DFT results

an O vacancy with added 2 H near the interface of GeO2 on Ge(001) (0.4 Å into the amorphous GeO2 from interface 1) was studied in HSE06 (remark: one site in one model; a metastable level; this method missed its lab check), where its ε(+2/+1) − E_VBM, Ge equals 0.45 eV.